r2SCAN run on ZnRhMg(001) surface (space group I4/mmm), 20.4 Å thick finished: work function φ = 3.81 eV
PBEsol run on In3Al3Co8Mn2 (space group Pm) finished: V/N = 12.5 Å3/atom
r2SCAN run on CuAgHf2 (space group P4mm) finished: V/N = 18.0 Å3/atom
HSE06 run on GaAuPt6 (space group P4/mmm), neutral missing platinum atom (next to 4 Au and 8 Pt), 32-atom supercell finished: mean density of states in a window of roughly ±0.4 eV centred on EF = 0.669 states/eV per atom
MACE-MPA-0 (machine-learned potential) run on NiPd2Co4(11-20) surface (space group R3m), 3.9 Å thick finished: specific surface energy = 1.99 J/m2
PBEsol run on SnCu2Pd2 (space group C2/m), zinc on the palladium site, 1/12 substitution finished: ΔE_sub = 0.48 eV
r2SCAN run on ZrAsS (space group C2/m), neutral nitrogen interstitial, 30-site supercell, all Δμ = 0 relative to the elemental phases finished: energy of formation = 0.91 eV
HSE06 run on CaCu3Sn4O12 (space group Im-3) finished: theoretical largest gap near EF = 3.160 eV, theoretical HOMO-LUMO energy gap ΔEHL = 3.160 eV, maximum local spin moment = 0.747 μ_B
PBEsol run on PtCaSiGe2(100) surface (space group I4mm), 13.1 Å thick finished: work function φ = 4.18 eV
LDA run on scandium oxide fluoride (space group P4_12_12), sulfur on the oxygen site, 1/16 substitution finished: theoretical largest gap near EF = 2.967 eV, theoretical HOMO-LUMO energy gap ΔEHL = 2.967 eV
PBEsol run on PdZrMg (space group P31m), neutral boron interstitial, 27-atom supercell (remark: doubtful: the average over energy may be far from the value at the Fermi level itself, and can even change the other way) finished: mean density of states in a window of roughly ±0.4 eV centred on EF = 0.800 states/eV per atom
HSE06 run on InBaLiCl6(11-20) surface (space group P312), 6.6 Å thick finished: theoretical band gap = 4.67 eV
HSE06 run on AlScY6N8 (space group P2/m), neutral scandium-on-yttrium antisite defect (site 1 of 4), 32-site supercell, all Δμ = 0 relative to the elemental phases (remark: doubtful: it includes the strain energy of another functional's geometry) finished: energy of formation = -0.41 eV
TASK run on AlCoMn2 (space group F-43m) (remark: doubtful: the moment doesn't fit the electron count, so bands are partly filled on this k-mesh) finished: maximum local spin moment = 3.782 μ_B
r2SCAN+SOC run on Zn4Rh2Mg3(100) surface (space group C2/m), 4.2 Å thick (remark: doubtful: it includes the strain energy of another functional's geometry) finished: specific surface energy = 1.52 J/m2
PBEsol run on AuCo8(001) surface (space group I4/mmm), 3.5 Å thick finished: specific surface energy = 2.57 J/m2
mTASK run on Mn2Rb3Br7 (space group I4/mmm), neutral missing rubidium atom (12-fold site), 24-atom supercell (remark: not the ground state) finished: net spin magnetic moment per cell = 19 μ_B, maximum local spin moment = 4.592 μ_B
PBEsol run on L12 Ni3Mn(311) surface (space group Pm-3m), 4.2 Å thick finished: mean NN distance = 2.338 angstrom, film thickness t from the outermost nuclear positions = 3.154 angstrom, smallest interatomic separation = 2.318 angstrom
r2SCAN+D3(BJ)-ATM+SOC run on ordered WS1.5Te0.5 (space group P2/m), freestanding sheet, 1-layer-thick film finished: E_form = -0.65 eV per atom
MACE-MPA-0 (machine-learned potential) run on Ca3Pd2Ga3Ge (space group P31m), neutral Ge-on-Ga antisite, 27-atom cell, from the pure elements finished: energy of formation = 0.16 eV
r2SCAN+rVV10 run on Tl2Li5 (space group R-3m), silver on the thallium site, 1/8 substitution finished: mean density of states in a window of roughly ±0.4 eV centred on EF = 0.327 states/eV per atom
HISS run on AlBN2(010) surface (space group Pc), 11.3 Å thick finished: theoretical band gap = 4.66 eV
HSE06 run on tricalcium divanadate (space group C2/m), tungsten on the vanadium site, 1/8 substitution (remark: doubtful: the cell isn't fully relaxed) finished: ΔE_sub = 2.26 eV
PET-OMat-S (machine-learned potential) run on cubic Laves phase Pt2Pu, aluminum on the platinum site, 1/16 substitution finished: ΔE_sub = -0.75 eV